Compound  Symmetry  Method  Result
AuInTe2  P3m1  HSE  theoretical bandgap energy 0.00 eV
CaVF6  C2/m  r2SCAN+U shifted to the HSE06 gap  real part of the refractive index at 589 nm with the electric field 16° off the a axis 1.48; n(589 nm) at 19° from c 1.50; n (E ∥ b, λ = 589 nm) 1.50
HfTaMnRu  P4mm  r²SCAN  n(Hf 5d) per atom summed over filled states 3.0; occupied Hf 5d band centre relative to E_F -2.79 eV; n(Ta 5d) per atom summed over filled states 3.8; occupied Ta 5d band centre relative to E_F -3.14 eV; n(Mn 3d) per atom summed over filled states 6.0; occupied Mn 3d band centre relative to E_F -1.78 eV
RbNiRhCl6  P312  r2SCAN+U+rVV10 shifted to the HSE06 gap  refractive index perpendicular to the c axis at 589 nm 1.93; index of refraction for c-polarized light (589 nm) 1.86
Sc2C  P-31m  r²SCAN  worst-axis ρ_0λ 30.7 ×10⁻¹⁶ Ω m²; transport spin polarization P_t 10 %
RbLiCdS2  I-4m2  r2SCAN + SOC  valence-band spin splitting 0.00 meV; conduction band spin-splitting energy 0.00 meV
Pd4Au4In  I4/mmm  r²SCAN  formation energy per atom -0.22 eV per atom
ScNi2RhB  P4/mmm  r²SCAN  interband ε_2 at 0.5 eV 30; interband ε_2 at 0.75 eV 19; interband ε_2 at 1 eV 19; interband ε_2 at 1.25 eV 25; interband ε_2 at 1.5 eV 22; interband ε_2 at 2 eV 26
C26H36N2O2  P-1  r2SCAN+rVV10  E_above_hull 119 meV per atom; cohesive energy of the solid 4.69 eV per atom; crystallographic density D_x 1.32 g cm⁻³
Ca2Zn2Al3  C2/m  r²SCAN  perceptual lightness L* 83; a* 0.00; color parameter b* 1; C* (CIELAB color) 1
Mn2FeAuN  P4/mmm  r²SCAN  NN Fe–N separation 1.90 angstrom; NN Mn–N separation 2.03 angstrom; NN Mn–Au separation 2.78 angstrom
CaPt2Al2  P4/nmm  r²SCAN  mean Bader effective charge Q_B of Ca 1.44 e; mean Bader effective charge Q_B of Pt -2.59 e; mean Bader effective charge Q_B of Al 1.87 e